Calculated properties

YGaH4F2 in I4/mmm; GGA-PBEsol (remark: doubtful); conduction-band effective mass 0.89 m₀
Pb₂SnZr₃O₉ in P4/mmm; GGA-PBEsol (remark: doubtful); conduction-band effective mass 0.26 m₀
C₁₀H₄F₂O₂Te in Pnma; HSE06+D3 (remark: doubtful); conduction-band effective mass 2.60 m₀
ScAgS₂O₈ in C2/m; r²SCAN (remark: doubtful); conduction-band effective mass 2.36 m₀
LaSO in Cmce; PBEsol+D3(BJ); conduction-band effective mass 0.60 m₀
LiAg₂SbCl₆ in R3; r2SCAN-L; conduction-band effective mass 0.97 m₀
K₂LiGaF₆ in Fm3̄m, P = 5 GPa; GGA-PBEsol; conduction-band effective mass 0.69 m₀
C₂HgN₂Se₂ in C2/m; HSE06+D3; conduction-band effective mass 0.63 m₀
Ba₂SnTe₃ in C2/c, biaxial ε_∥ = +1.5%, (001) plane; GGA-PBEsol; conduction-band effective mass 0.54 m₀
C₆H₁₁NO₂ in Pna2₁, P = 4 GPa; rVV10; conduction-band effective mass 1.96 m₀
aluminum phosphate in P6₄22, (0001) in-plane biaxial strain of +2%, no out-of-plane cell relaxation; r²SCAN; conduction-band effective mass 0.54 m₀
Ca₂ScBiO₆ in R3̄; r²SCAN; conduction-band effective mass 0.77 m₀